According to optB86b-vdW on r2SCAN geometries, vacancy-mediated migration of Ru in scandium trialuminide (Al₃Sc) [Pm3̄m, No. 221] (occupying the Al lattice site, associated with a missing Al atom) (remark: not checked against measurements) has a solute-vacancy binding energy (positive if they attract) of -0.05 eV.

According to r2SCAN, vacancy-mediated migration of Rh in nickel monoaluminide (NiAl) [Pm3̄m, No. 221] (occupying the Ni lattice site, associated with a missing Ni atom) (remark: not checked against measurements) has a solute-vacancy binding energy (positive if they attract) of 0.03 eV.

At the PBEsol on r2SCAN geometries level, Na migration by the vacancy mechanism in WSi2 [I4/mmm] (on Si's site, paired with a vacancy of Si) (remark: not checked against measurements; may not be converged with the cell's size) shows a solute-vacancy binding energy (positive if they attract) of 0.02 eV.

At the RPBE on r2SCAN geometries level, Sn migration by the vacancy mechanism in TiAl3 [I4/mmm] (on Al's site, paired with a vacancy of Al) (remark: not checked against measurements) shows a solute-vacancy binding energy (positive if they attract) of 0.27 eV.

According to optB86b-vdW on r2SCAN geometries, vacancy-mediated migration of W in zirconium mononitride (ZrN) [Fm3̄m, No. 225] (occupying the Zr lattice site, associated with a missing Zr atom) (remark: not checked against measurements) has a solute-vacancy binding energy (positive if they attract) of 0.22 eV.

At the r2SCAN level, Pd migration by the vacancy mechanism in TiN [Fm-3m] (on N's site, paired with a vacancy of N) (remark: not checked against measurements) shows a solute-vacancy binding energy (positive if they attract) of 0.05 eV.

At the r2SCAN level, Mo migration by the vacancy mechanism in Ti [P63/mmc] (on Ti's site, paired with a vacancy of Ti) (remark: not checked against measurements) shows a solute-vacancy binding energy (positive if they attract) of 0.15 eV.

According to optB86b-vdW on r2SCAN geometries, vacancy-mediated migration of Ag in nickel monosilicide (NiSi) [Pnma, No. 62] (Ni sublattice, paired with V_Ni, lattice parameters b < a < c) (remark: not checked against measurements) has a solute-vacancy binding energy (positive if they attract) of 0.22 eV.

At the r2SCAN level, vacancy-mediated migration of Co in molybdenum monocarbide (MoC) [P6̄m2, No. 187] (occupying the Mo lattice site, associated with a missing Mo atom) (remark: not checked against measurements) shows a solute-vacancy binding energy (positive if they attract) of 0.19 eV.

According to RPBE on r2SCAN geometries, vacancy-mediated migration of W in RuTi [Pm3̄m, No. 221] (occupying the Ru lattice site, associated with a missing Ru atom) (remark: not checked against measurements) has a solute-vacancy binding energy (positive if they attract) of -0.06 eV.

At the r2SCAN level, vacancy-mediated migration of Ge in ruthenium aluminide (RuAl) [Pm3̄m, No. 221] (occupying the Al lattice site, associated with a missing Al atom) (remark: not checked against measurements; a structure wasn't relaxed in its final electronic state; the vacancy wasn't relaxed in its final electronic state) shows a solute-vacancy binding energy (positive if they attract) of 0.12 eV.

At the PBEsol on r2SCAN geometries level, Cu migration by the vacancy mechanism in HfC [Fm-3m] (on C's site, paired with a vacancy of C) (remark: not checked against measurements) shows a solute-vacancy binding energy (positive if they attract) of 0.14 eV.